Simulation summary

Within r²SCAN, C2 Ga1 Zr4 (Cmcm) (face: (0 0 1), rich: Ga) is found to have a surface energy of the lowest termination of (001) at the Ga-rich limit of 1.73 J/m² and a work function of the lowest termination of (001) at the Ga-rich limit of 3.82 eV.

Within r²SCAN, Al3 Ga3 Ta2 (P-4m2) (face: (0 0 1), rich: Ga) is found to have a surface energy of the lowest termination of (001) at the Ga-rich limit of 1.17 J/m².